DFT results

formula  symmetry  case  functional  DOS near EF (about ±0.4 eV) [states/eV per atom]
hexagonal Sc3C2Sb  P63/mmc  neutral Sc on the Sb site (Sc_{Sb}), 36-atom simulation cell  r²SCAN+SOC  0.483
alpha-ThSi2-type CaSi2  -  Sr incorporated on the Ca sublattice (Sr_{Ca}), 1 out of 18  r²SCAN  0.265
tetragonal Sc2Ca2Sb2P  I4/mmm  neutral Ca monovacancy (V_{Ca}), 35-atom simulation cell  HSE  0.357
PdTe4  Pmna  -  rVV10  0.549